Calculated properties

- WNi2 in Cmcm: SevenNet-0 (machine-learned potential) bulk modulus K 257 GPa
- tantalum nitride in I41md, ε_biax = +2.4% in the (001) plane: evGW0@PBEsol calculated E_g 0.99 eV; vs experimental value: unstrained TaN (ε, hexagonal, P-62m): band gap = 0 eV (a metal, no gap)
- Ga4TeS3 in P3m1, ε_biax = -2.25% in the (0001) plane: PBEsol+D3(BJ) cell volume per atom 21.7 Å³/atom
- MgZr3C in Pm-3m: MS-PBEl cell volume per atom 19.5 Å³/atom